DFT results

Crystal, Symmetry, System, Method, Remark, Result, measured
GePt₂S₄Se₂, P3m1, on the lattice of SnPt2S4Se2, HSE06, -, threshold energy for strong absorption (10 per micrometer) 1.796 eV; optical reflectance for 589 nm light 43.75 %; refractive index at 589 nm 4.604; k at 589 nm 1.157; refractive index at 193 nm 2.245; k at 193 nm 1.592, -
KTO, Pm3̄m, -0.5% biaxial strain in the (110) plane, MACE-MPA-0 (machine-learned potential), -, total energy per atom referenced to zero strain 0.729 meV/atom; avg. in-plane stress (+ = tension) -1.796 GPa, -
Ag₂CuSbS₄, I4̄2m, -, PBEsol, -, E_f -0.14 eV atom⁻¹, -
tellurium dioxide, Ima2, -, r²SCAN0, -, calculated electronic band gap 4.86 eV, "TeO2 (α, P41212): optical gap = 3.75 eV"
KMgIrCl₆, P312, -, DD-r²SCANH, -, threshold energy for strong absorption (10 per micrometer) 5.732 eV; optical reflectance for 589 nm light 7.192 %; refractive index at 589 nm 1.733; k at 589 nm 0.000; refractive index at 193 nm 1.909; k at 193 nm 0.002, -
InGa3Al3As7, R3m, -1.5% biaxial strain in the (0001) plane, r²SCAN+D4, -, hole effective mass m_h* harmonically averaged over directions 0.264 mₑ; total energy per atom referenced to zero strain 5.537 meV/atom; avg. in-plane stress (+ = tension) -2.596 GPa, -
Zr₄FeCu₃, Pmmm, -, PBEsol+DMFT, -, largest screened d-shell local moment in the paramagnetic phase 0.332 μ_B; maximum instantaneous local moment of a d shell 1.748 μ_B; quasiparticle mass renormalisation 1.099, -
MgCd₂Cu₂O₅, Cm, -, PET-OMat-S (machine-learned potential), not the ground state; without LO-TO splitting, top zone-centre optical mode 525 1/cm, -
Sc₂Te, P6₃mc, -, SevenNet-l3i5 (machine-learned potential), -, volume 26.1 Å^3/atom, -
InGa₃P₂Sb₂, Cmm2, -, MACE-MPA-0 (machine-learned potential), -, elastic-constant Debye temperature T_D 262.1 K, -
MoIr2Co, Cmcm, -, r2SCAN, -, distance from Co to its farthest first-shell neighbor 2.706 Å, -
TiCo₅Ni₄, P4/mmm, -, PET-OMat-S (machine-learned potential), -, volume 11.4 Å^3/atom, -